Formula	System	Theory	Remark	Ir 4f7/2 binding energy (referenced to the Fermi level, calibrated to one measured line) [eV]	Iridium 4f7/2 core-electron binding energy shift (ΔCEBE) from the same level in the substrate [eV]
clean (111) surface of iridium	surface Ir atom (bonded to 9 Ir, and to Si of the adsorbate; 0.1 Å above the adsorbate-free surface's top heavy atom) beside intact adsorbed SiHCl3, adsorption density 0.98 nm⁻²	PBEsol ΔSCF on r2SCAN+rVV10 geometries	its lab check passed, but had no case like this; partly dissociated, with a bond stretched by over 18%; at best metastable, as a reacted form is lower	60.48	-0.33